Calculations on the gas-phase electron-impact dissociative ionization RuBr₂(CO)₃ + e⁻ → Br⁺ + RuBr(CO)₃ + 2e⁻ with ωB97M-V//ωB97X-D3(BJ) (remark: not checked against measurements) yield a thermochemical threshold at 0 K of 14.02 eV.
Calculations on the reaction Hf(NMe2)4 → Hf(NMe2)3* + NMe2* (Hf(NMe2)4 = tetrakis(dimethylamido)hafnium) at a full inhibitor layer of ethanol (bound by EtOH → C2H5O* + ½ H2; 6.7 per nm²) on pristine W(110) (supercell area of 1.48 nm²) with optB88-vdW//r2SCAN+rVV10 (remark: not checked against measurements; a higher saddle may lie on the way; the inhibitors move aside, over an unknown barrier) yield an apparent activation energy relative to the separated reactants of 3.14 eV, an E_TS − E_IS, with the adsorbed state as initial state (IS) of 4.07 eV and an inhibitor-induced shift in transition-state energy (inhibited minus uninhibited surface, each at its best site) of 6.10 eV.
Calculations on an In atom (bonded to 6 O; 3.62 Å from the defect) at interstitial H (charge -1; as H on metal; nearest metals Zn at 1.7 Å, Ga at 1.7 Å, Ga at 3.1 Å, In at 3.4 Å and In at 3.4 Å) in InGaZnO₄ with an amorphous structure with LAK on r2SCAN geometries (remark: such values missed their lab check, which had only other elements; a learned potential made the glass; usually not the lowest form at this charge; includes a lasting rearrangement of the glass) yield a ¹¹⁵In NQCC (C_Q) of 197 MHz.
With rev-vdW-DF2, we obtain for an ordered monolayer of the phosphonic acid C6H6F9O3P (R-PO(OH)2 → RPO3H* + H*, R = 1H,1H,2H,2H-perfluorohexyl, H* on a surface anion) on alpha-phase Al₂O₃ with a clean exposed (0001) plane (surface density 3.41 molecules per nm², 2 in each cell) (remark: this kind of calculation missed its lab check; such changes were mostly too negative; protons moved, so the layer isn't quite the equation's product; includes a rearrangement of the surface) a change in work function after coating, taken as the vacuum-level step with band bending neglected of 2.04 eV.
Calculations on Ge on Al's site next to interstitial N in wurtzite AlN in P63mc (charge -2, atom: Ge with 4 N at 1.76 to 1.91 Å, part of the defect) with HSE06 ΔSCF on r2SCAN geometries (remark: such values missed their lab check) yield a Ge 2p core-level shift with respect to Ge_Al in the +1 charge state of -2.03 eV.
Calculations on the gas-phase dissociative electron attachment e⁻ + Ge(allyl)Cl3 → GeCl3 + allyl⁻ with PBE0-D3(BJ)//ωB97X-D3(BJ) (remark: not checked against measurements) yield a thermochemical threshold at 0 K of 2.14 eV.
Calculations on gaseous GaBr3(C2H4)⁺ (doublet, cation of: tribromo(ethylene)gallium) with ωB97X-D3(BJ) yield a Hirshfeld charge on Ga of 0.44 e, a minimum Hirshfeld charge on a single Br atom of -0.05 e, a highest net charge on an individual bromine atom from Hirshfeld population analysis of 0.12 e, a net charge on the bound ethylene molecule from Hirshfeld population analysis of 0.38 e, a Hirshfeld spin density on Ga of 0.01 and a lowest Hirshfeld spin population on a single Br atom of 0.00.
With ωB97M-V//ωB97X-D3(BJ), we obtain for gaseous MoCp2F2 (name: bis(cyclopentadienyl)difluoromolybdenum) a weight of Mo-centered 4d orbitals in the rearranged anion's excess-electron orbital of 63 %, a weight of C-centered 2p orbitals in the rearranged anion's excess-electron orbital of 22 %, a weight of F-centered 2p orbitals in the rearranged anion's excess-electron orbital of 12 % and an RMS radius of the excess-electron orbital in the rearranged anion of 1.8 Å.
With B2GP-PLYP-D3(BJ)//ωB97X-D3(BJ), we obtain for the gas-phase ion-pair formation e⁻ + InMe2(NH3) → InMe(NH3)⁺ + CH3⁻ + e⁻ (remark: not checked against measurements) a thermochemical threshold at 0 K of 7.76 eV.
Calculations on N on O's site in amorphous In-Ga-Zn oxide (In:Ga:Zn = 4:1:1) (at an O site originally bonded to Ga at 1.85 Å, Ga at 1.87 Å, In at 2.13 Å) with r2SCAN meta-GGA (remark: a learned potential made the glass; not checked against measurements, and a related check on crystals missed; a single hole may be bound too weakly; one site in one model) yield a U_eff of 0.82 eV.
Calculations on C15 HfNi₂ (geometry optimized at the r²SCAN level) with r2SCAN+SOC + Boltzmann transport with a constant mean free path (remark: not checked against measurements) yield a transverse orbital magnetoresistance Δρ/ρ at Bλ = 100 T nm (averaged over three axes) of 1.1 %, a transverse orbital magnetoresistance Δρ/ρ at Bλ = 1000 T nm (averaged over three axes) of 49 %, an orbital magnetoresistance with field parallel to current (average of three axes, B times mean free path = 100 T nm) of 0.26 % and an orbital magnetoresistance with field parallel to current (average of three axes, B times mean free path = 1000 T nm) of 4.7 %.
With HSE06//r2SCAN+rVV10, we obtain for Si(110), with one H on each top Si atom, after replacing 9.6 H per nm² by F (1.25 nm² cell) (remark: r2SCAN+rVV10 missed its lab check on level shifts) an energy of the highest occupied electronic state in the slab's upper half, with the vacuum level at zero of -6.83 eV and a lowest unoccupied state in the upper half of the slab, referenced to the vacuum level of -5.25 eV.